CrO4Pb (space group I4_1/a) was studied in DFT-r2SCAN, where its hole mass (harmonic mean over directions) equals 0.994 m_e. Within DFT-PBEsol, BaAu2SiSe4 (space group I222) is found to have a mean electron mass of 0.25 m_e. A (101)-oriented surface of BaBi2Mn2 (space group I4/mmm) (12.9 Å thin film) was studied in DFT-PBEsol (remark: not the ground state), where its mean distance to the nearest neighbour equals 2.779 Å, its distance between the film's outermost nuclei equals 11.32 Å and its shortest distance between two atoms equals 2.625 Å. Within DFT-PBEsol, AgHf (space group P4/nmm) is found to have a calculated band gap of 0.00 eV. Within DFT-HSE06, an Ag substitutional on Zn (site 1 of 2) in Br3InZn (space group P1) (site fraction 1/6) is found to have a calculated widest gap near the Fermi level of 2.926 eV and a calculated gap between filled and empty levels of 0.000 eV. A (110)-oriented surface of GeSi2 (space group I4_1/amd) (8.3 Å film with H-terminated surfaces) was studied in DFT-r2SCAN, where its electron affinity equals 3.46 eV. Ag2GeHgSe2Te2 (space group Fmm2) was studied in DFT-PBEsol, where its lowest optical phonon at the zone centre (negative if imaginary) equals 14.01 cm⁻¹. A (100)-oriented surface of BaIn2PtRh (space group P4/nmm) (4.6 Å thin film) was studied in r2SCAN+SOC, where its density of states within about 0.2 eV of the Fermi level equals 0.519 states/eV per atom. Co2NiRhW2 (space group C2) was studied in r2SCAN+rVV10, where its density of states within about 0.4 eV of the Fermi level equals 1.007 states/eV per atom. Within rVV10, Nb2NiS4SeTe (space group P-1) is found to have a shear modulus (Hill average) of 18.74 GPa, a Young's modulus (Hill average) of 48.55 GPa, a highest zone-centre vibration of the computed cell of 360.3 cm⁻¹, an energy of mixing from NiNb2S4Se2 and NiNb2S4Te2 in the C2/m structure of -0.273 meV/atom and a Poisson's ratio (Hill average) of 0.295. Within MS-PBEl, a Ni substitutional on vanadium in L12 Co3V (site fraction 1/8) (remark: doubtful: it includes the strain energy of another functional's geometry) is found to have a substitution energy of 1.44 eV. Within DFT-r2SCAN, a (001)-oriented surface of AgBiIn (space group Immm) (11.7 Å thin film) is found to have a work function of 4.27 eV. Within EV93, a (001)-oriented surface of In4Pd (space group P4/nbm) (5.8 Å thin film) (remark: doubtful: the k-mesh, or the interpolation on it, may be too coarse) is found to have a work function of 3.55 eV. A (001)-oriented surface of NNb3 (space group Pnma) (8.1 Å thin film) was studied in DFT-r2SCAN, where its density of states within about 0.2 eV of the Fermi level equals 0.718 states/eV per atom. Within DFT-r2SCAN, a (100)-oriented surface of AgPd2Ti2 (space group P4/mbm) (11.1 Å thin film) is found to have a mean distance to the nearest neighbour of 2.644 Å, a distance between the film's outermost nuclei of 9.466 Å and a shortest distance between two atoms of 2.541 Å. Within DFT-PBEsol, a neutral Ba-site vacancy in BaMgPdZn (space group R3m) (32-atom supercell, elemental reference states) is found to have a defect formation energy of 2.48 eV.